{"formula": "GaN(0001) with three OH and one H2O per four surface Ga atoms (one adsorbate on each)", "case": "band of the Ga-O stretch of OH bonded to Ga (mixed with the torsion of OH bonded to Ga; 10 modes per cell), cell area 1.0 nm²", "xc": "r2SCAN+rVV10", "remark": "the slab has an unscreened polarization field", "mean length of the stretching bonds [Å]": 1.849, "Cartesian force constant between the bond's two atoms (along the bond) [eV/Å²]": 14.4}
{"formula": "amorphous SiO2 with 4.1 OH/nm²", "case": "band of the O-H stretch of OH bonded to Hf and Si (one mode per cell) at the reacting site before the step O-H* + O-Hf(OMe)3* → (O)2Hf(OMe)2* + MeOH (earlier: Hf(OMe)4 monomer binds at O-H and loses OMe as MeOH), cell area 1.5 nm²", "xc": "PBEsol", "remark": "one small patch, and a learned potential made the glass", "mean length of the stretching bonds [Å]": 0.975}
{"formula": "aminated monoclinic HfO2(001) with 3.8 bridging NH2 and 3.8 bridging OH per square nanometre", "case": "band of the Hf-O stretch of O bonded to Hf and Mo (mixed with the antisymmetric Hf-N stretch of NH bonded to two Hf and Mo; the higher in wavenumber of 2 such; one mode per cell) at the reacting site after the step N-H* + MoO2Cl2 → N-MoO2Cl* + HCl, cell area 1.1 nm²", "xc": "r2SCAN+rVV10", "remark": "the product may have lower forms", "mean length of the stretching bonds [Å]": 2.203, "Cartesian force constant between the bond's two atoms (along the bond) [eV/Å²]": 2.0}
{"formula": "amorphous InGaZnO4 with 6.9 OH/nm²", "case": "band of the antisymmetric C-H stretch of CH3 bonded to N (the higher in wavenumber of 2 such; 2 modes per cell) at the reacting site before the step O-H* + O-SiMe2(NMe2)* → (O)2SiMe2* + HNMe2 (earlier: SiMe2(NMe2)2 binds at O-H and loses NMe2 as HNMe2), cell area 1.2 nm²", "xc": "PBEsol", "remark": "one small patch, and a learned potential made the glass", "mean length of the stretching bonds [Å]": 1.103}
{"formula": "otherwise pristine 2×1-reconstructed silicon (001) surface", "case": "band of the Si-Cl stretch of Cl bonded to Si (one mode per cell) at the reacting site before the step Cl* + H* → HCl(g) (at the two atoms of one dimer (Si-Cl and C-H)), cell area 2.4 nm²", "xc": "rev-vdW-DF2", "mean length of the stretching bonds [Å]": 2.093}
{"formula": "β-Si3N4(0001) with 6.0 NH2 and 6.0 NH per nm²", "case": "band of the antisymmetric C-H stretch of CH2 bonded to two C (one mode per cell) at the reacting site after the step Ru(chd)(CO)3 → Ru(chd)(CO)2* + CO (chd = 1,3-cyclohexadiene), 1.5 nm² cell", "xc": "r2SCAN+rVV10", "remark": "the product may have lower forms", "mean length of the stretching bonds [Å]": 1.098, "Cartesian force constant between the bond's two atoms (along the bond) [eV/Å²]": 28.3}
{"formula": "pristine InAs(110)", "case": "band of the C-H stretch of CH3 bonded to N (the higher in wavenumber of 2 such; 2 modes per cell) at the reacting site after the step SiMe3(NMe2) → SiMe3* + NMe2*, cell area 1.6 nm²", "xc": "r2SCAN+rVV10", "remark": "the product may have lower forms", "mean length of the stretching bonds [Å]": 1.103, "Cartesian force constant between the bond's two atoms (along the bond) [eV/Å²]": 26.8}
{"formula": "AlN(10-10) with OH and H coadsorbed one per site on all first-layer Al and N atoms respectively", "case": "band of the antisymmetric Al-N stretch of NH bonded to three Al (one mode per cell) at the reacting site after the step O-H* + HfCl4 → O-HfCl3* + HCl, cell area 0.9 nm²", "xc": "r2SCAN+rVV10", "remark": "the product may have lower forms", "mean length of the stretching bonds [Å]": 1.879, "Cartesian force constant between the bond's two atoms (along the bond) [eV/Å²]": 10.0}